trimanganese silicide (Mn3Si) [P63/mmc], (10-10) surface plane by RPBE -> adsorption energy of O by RPBE -0.93 eV, adsorption energy of N by RPBE -1.08 eV, adsorption energy of N less that of O by RPBE -0.143 eV
Al4Nb2Tb [I4/mmm], (110) surface plane by RPBE -> adsorption energy of O by RPBE -2.111 eV
delafossite RhPdO2, (01-12) surface plane by RPBE -> adsorption energy of O by RPBE 2.26 eV, adsorption energy of Cl by RPBE -0.40 eV, adsorption energy of O less that of Cl by RPBE 2.67 eV
stannite-type CdCu2SiTe4, (001) surface plane, slab: large by RPBE -> adsorption energy of O by RPBE 0.661 eV, adsorption energy of OOH by RPBE 4.31 eV, adsorption energy of O less that of OOH by RPBE -3.65 eV
InCuY [P-62m], (11-21) surface plane by RPBE -> adsorption energy of O by RPBE -2.18 eV, adsorption energy of CO by RPBE -1.28 eV, adsorption energy of O less that of CO by RPBE -0.90 eV
α-tantalum, (110) surface plane by RPBE -> adsorption energy of O by RPBE -2.25 eV, adsorption energy of C by RPBE 0.54 eV, adsorption energy of C less that of O by RPBE 2.79 eV
Pd8Ba2As [Amm2], (010) surface plane by RPBE -> adsorption energy of O by RPBE 0.30 eV, adsorption energy of C by RPBE 2.84 eV, adsorption energy of C less that of O by RPBE 2.541 eV
Cu2ZrSn [P63/mmc], (11-20) surface by RPBE -> adsorption energy of O by RPBE -0.96 eV, adsorption energy of CO by RPBE -1.15 eV, adsorption energy of O less that of CO by RPBE 0.19 eV